DFT results

Formula  Symmetry  Case  Method  Remark  Result
ThGe2  Cmcm  -  r2SCAN+SOC  -  D(E) averaged from about 0.2 eV below to about 0.2 eV above E$_F$ 0.313 states/eV per atom
RhIrO$_4$ (010)  Cmmm  6.4 Å thick film  DFT (PBE)  -  D(E) averaged from about 0.2 eV below to about 0.2 eV above E$_F$ 0.682 states/eV per atom
Ta$_2$ZrN$_3$ (10$\bar{1}$0)  P$\bar{6}$2m  13.7 Å thick film  r2SCAN meta-GGA  -  D(E) averaged from about 0.2 eV below to about 0.2 eV above E$_F$ 0.335 states/eV per atom
Hf$_2$CN (10$\bar{1}$0)  P$\bar{3}$m1  10.9 Å thick film  DFT-LDA  -  D(E) averaged from about 0.2 eV below to about 0.2 eV above E$_F$ 0.489 states/eV per atom
CuZnSn  Fmmm  -  DFT (PBEsol)  -  D(E) averaged from about 0.2 eV below to about 0.2 eV above E$_F$ 0.280 states/eV per atom
PtCdAl4  R-3m  (11-20) surface, 4.3 Å film  DFT (PBEsol)  -  D(E) averaged from about 0.2 eV below to about 0.2 eV above E$_F$ 0.548 states/eV per atom
TiTaC$_2$  R$\bar{3}$m  -  DFT (PBE)  -  D(E) averaged from about 0.2 eV below to about 0.2 eV above E$_F$ 0.294 states/eV per atom; average band velocity magnitude at E$_F$ 6.796 10⁵ m/s
Rh3Te4  C2/m  (110) surface, 7.6 Å film  DFT (PBE)  -  D(E) averaged from about 0.2 eV below to about 0.2 eV above E$_F$ 0.604 states/eV per atom
TbLaTe$_6$  Amm2  -  PBE+D3(BJ)  not the ground state  D(E) averaged from about 0.2 eV below to about 0.2 eV above E$_F$ 0.643 states/eV per atom; spin polarization near E$_F$ -59.96 %; largest local magnetic moment (spin contribution) 5.855 μB
CuAl$_5$ (100)  Cmmm  3.9 Å thick film  DFT-LDA  -  D(E) averaged from about 0.2 eV below to about 0.2 eV above E$_F$ 0.558 states/eV per atom
PtNiGeSi (010)  P2$_1$/m  5.4 Å thick film  DFT (PBEsol)  -  D(E) averaged from about 0.2 eV below to about 0.2 eV above E$_F$ 0.580 states/eV per atom
C54 TiGe$_2$ (001)  Fddd  8.7 Å thick film  DFT (PBE)  -  D(E) averaged from about 0.2 eV below to about 0.2 eV above E$_F$ 0.945 states/eV per atom
Ga$_2$AsBi (11$\bar{2}$0)  R3m  6.3 Å thick film  DFT-LDA  -  D(E) averaged from about 0.2 eV below to about 0.2 eV above E$_F$ 0.155 states/eV per atom
NiSi  -  (100)-oriented slab, around 8 angstroms thick, outermost silicon swapped out for germanium  DFT (PBE)  -  D(E) averaged from about 0.2 eV below to about 0.2 eV above E$_F$ 0.558 states/eV per atom
C16 Zr$_2$Fe (101)  -  10.4 Å thick film  r2SCAN+rVV10  -  D(E) averaged from about 0.2 eV below to about 0.2 eV above E$_F$ 1.093 states/eV per atom
AuCuSn$_2$  -  (10$\bar{1}$0)-oriented slab, around 8 angstroms thick, outermost tin swapped out for silver  PBE+D3  -  D(E) averaged from about 0.2 eV below to about 0.2 eV above E$_F$ 0.361 states/eV per atom